bare W(110) versus amorphous Si3N4 with 4.3 NH2 and 4.3 NH per nm², initial uptake of tetrakis(tert-butoxo)hafnium after the inhibitor (dimethylamino)trimethylsilane (100 Pa; a layer with a one-molecule gap in each cell wherever it stays), 10 Pa precursor partial pressure / transition-state theory on optB88-vdW//r2SCAN+rVV10 (no better than guessing on published processes) (remark: r2SCAN+rVV10 missed its lab check on sticking probabilities; first steps on ideal surfaces, not a film's selectivity; one patch of a glass that a learned potential made; the slab has a lower form; this approach missed its lab check on selectivity; uptake on W(110) is rough) / base-10 logarithm of the uptake rate on W(110) relative to Si3N4 at 150 °C 0.0 / base-10 logarithm of the uptake rate on W(110) relative to Si3N4 at 250 °C -1.1 / base-10 logarithm of the uptake rate on W(110) relative to Si3N4 at 350 °C -1.2